Computed values

[GFN1-xTB (tight binding)] TiMo3Se7Te (space group P1), neutral oxygen interstitial (O_{i}), 24-atom cell (remark: doubtful: it relaxed to a cell whose proportions differ from the given one's by over 8%): D(E) averaged from about 0.4 eV below to about 0.4 eV above E_F = 0.351 states/eV per atom
[rMS-RPBEl] Sc5SiS5 (space group C2/m): D(E) averaged from about 0.4 eV below to about 0.4 eV above E_F = 0.213 states/eV per atom